With HSE06 on r2SCAN geometries, we obtain for an O atom (neighbours In at 2.04 Å (which has 5 O), In at 2.22 Å (5 O), In at 2.24 Å (6 O); 2.84 Å from the defect) at an O vacancy holding one H (charge -1; as H on metal; the missing O was bonded to 4 In; nearest metals In at 2.2 Å, In at 2.4 Å, In at 2.5 Å, In at 2.6 Å and In at 2.6 Å) in amorphous indium gallium zinc oxide with an atomic ratio of In:Ga:Zn = 10:1:1 (remark: such values missed their lab check; a learned potential made the glass; it may ionize in a larger cell; metals trap two of the electrons, and in HSE06 such forms are almost never as stable as charge +1) a ¹⁷O quadrupole coupling constant (C_Q) of 4.55 MHz and an asymmetry parameter η of the electric field gradient tensor of 0.60.

With HSE06 (relaxed in HSE06), we obtain for an interstitial O2 molecule in amorphous In-Ga oxide (In:Ga = 1:1) (at a site beside a void where it rests at charge 0 as a triplet O2 molecule, with O bonded to no metal, and O bonded to no metal) (remark: a learned potential made the glass; not checked against measurements, and a related check on crystals missed; one site in one model) a (0/-2) defect level below the bottom of the conduction band of 0.48 eV, a (0/-1) defect level below the bottom of the conduction band of 0.53 eV and a (-1/-2) defect level below the bottom of the conduction band of 0.43 eV.